Formula & Theory & Result \\
\hline
Mo Σ5(310) GB with C_i (site 3) + S_Mo (tight site) & PET-MAD (a learned potential) & segregation energy per defect -2.12 eV; excess volume 1.05 Å \\
a Σ13(134) grain boundary in Mo with S for its roomy atom & PET-MAD (a learned potential) & segregation energy per defect -1.23 eV; GB energy 0.96 J m⁻²; excess volume 0.709 Å \\
Mo Σ19(116) GB (structure 2, 2× supercell) with a vacancy at the expanded site & PET-MAD (a learned potential, grain ang: 18, relaxed ang: 13) & segregation energy per defect -0.441 eV; GB energy 2.63 J m⁻²; excess volume 0.256 Å \\
a (10-12) grain boundary in Ru with O for its tight atom & PET-MAD (a learned potential) & segregation energy per defect -1.67 eV; GB energy -0.822 J m⁻²; excess volume 0.537 Å \\
Mo Σ5(310) GB with O_i (site 1) + C_i (site 2) + O_Mo (tight site) & PET-MAD (a learned potential) & segregation energy per defect -2.06 eV; excess volume 1.08 Å \\
Σ5(210) grain boundary in molybdenum with carbon atoms occupying interstices 1 and 2 & PET-MAD (a learned potential) & segregation energy per defect -2.15 eV; GB energy -1.16 J m⁻²; excess volume 0.494 Å \\
a Σ3 twist (110) grain boundary in Cu with O in hole 1 & PET-MAD (a learned potential) & segregation energy per defect -0.683 eV; GB energy 0.364 J m⁻²; excess volume 0.456 Å \\
Σ3(111) grain boundary in Cu, second form, with S in hole 1 and its roomy atom taken out and its tight atom taken out, in a 4-fold cell & PET-MAD (a learned potential) & segregation energy per defect -0.488 eV; GB energy 0.756 J m⁻²; excess volume 1.01 Å \\
Σ5(310) grain boundary in copper with carbon atoms occupying interstices 1 and 2 & PET-MAD (a learned potential) & segregation energy per defect -0.44 eV; GB energy 0.248 J m⁻²; excess volume 0.611 Å \\
a (10-12) grain boundary in Ru with C in hole 2, in a 2-fold cell & PET-MAD (a learned potential) & segregation energy per defect -0.791 eV; excess volume 0.210 Å \\